{"formula": "BaLaCo4As4", "sg": "P4/mmm", "xc": "r2SCAN", "remark": "the magnetic order is undecided", "largest atomic magnetic moment [Bohr magnetons]": 0.99, "saturation magnetization [T]": 0.00, "spin polarization ratio at the Fermi energy (absolute value) [%]": 0.0, "min(E_non-FM) − E_FM [meV per magnetic atom]": -1}
{"formula": "EuNiIr", "sg": "Cmcm", "xc": "r2SCAN", "D_calc [g/cm^3]": 13.04, "energy relative to competing phases [meV atom⁻¹]": 44, "cohesion energy [eV atom⁻¹]": 5.04, "density of states at the Fermi level [per eV per atom]": 1.06}
{"formula": "KSr2I4Br", "sg": "I4/mcm", "xc": "an optimally tuned hybrid (PBE-based)", "tuned short-range Fock exchange fraction α [%]": 48.4, "position variance ⟨r²⟩ − ⟨r⟩² of the tuning Wannier function [Å²]": 2.41}
{"formula": "YMnNi", "sg": "Imma", "xc": "r2SCAN", "calculated electronic band gap [eV]": 0.00}